Calculated properties

[r2SCAN] LaRh2Bi3 in Pmc21: CIELAB lightness L* = 77, CIELAB a* = -3, b* = 3, CIELAB chroma C* = 4
[r2SCAN] MgZn11Al in C2/m: CIELAB lightness L* = 92, CIELAB a* = 0.00, b* = 0.00, CIELAB chroma C* = 0.00
[r2SCAN] HfCu4Ag in F-43m: CIELAB lightness L* = 81, CIELAB a* = 4, b* = 3, CIELAB chroma C* = 5
[r2SCAN] LaTiIr2Zn in I-4m2: CIELAB lightness L* = 78, CIELAB a* = 3, b* = 0.00, CIELAB chroma C* = 3
[r2SCAN] La3Ag2Sn4 in C2/m: CIELAB lightness L* = 76, CIELAB a* = 1, b* = -2, CIELAB chroma C* = 2
[r2SCAN] Ta2AuC in R-3m: CIELAB lightness L* = 77, CIELAB a* = 1, b* = 7, CIELAB chroma C* = 7
[r2SCAN] La2PtCu3Ga4 in P-4m2: CIELAB lightness L* = 80, CIELAB a* = 1, b* = 7, CIELAB chroma C* = 8
[r2SCAN] Li3Au3Zn2 in Immm: CIELAB lightness L* = 89, CIELAB a* = -1, b* = 5, CIELAB chroma C* = 5
[r2SCAN+rVV10] Rb2Cu2ZrSe4 in C2/m: CIELAB lightness L* = 61, CIELAB a* = 4, b* = 9, CIELAB chroma C* = 10
[r2SCAN] Y2Rh3PtGe4 in P-4m2: CIELAB lightness L* = 75, CIELAB a* = 6, b* = 7, CIELAB chroma C* = 9
[r2SCAN+rVV10] Hg2SeS in I-42d: CIELAB lightness L* = 62, CIELAB a* = -2, b* = -3, CIELAB chroma C* = 3
[r2SCAN] ScCoBN in P4/nmm: CIELAB lightness L* = 71, CIELAB a* = 2, b* = 0.00, CIELAB chroma C* = 2
[r2SCAN] Y3CuIn3Ge2 in P-62m: CIELAB lightness L* = 77, CIELAB a* = 0.00, b* = -5, CIELAB chroma C* = 5
[r2SCAN+rVV10] K2SrInAs2 in Pmc21: CIELAB lightness L* = 63, CIELAB a* = -3, b* = 1, CIELAB chroma C* = 3
[r2SCAN] La6AuIn in I4/mmm: CIELAB lightness L* = 87, CIELAB a* = -2, b* = 3, CIELAB chroma C* = 4
[r2SCAN] NaNi4P3 in P4/mmm: CIELAB lightness L* = 70, CIELAB a* = 13, b* = 3, CIELAB chroma C* = 13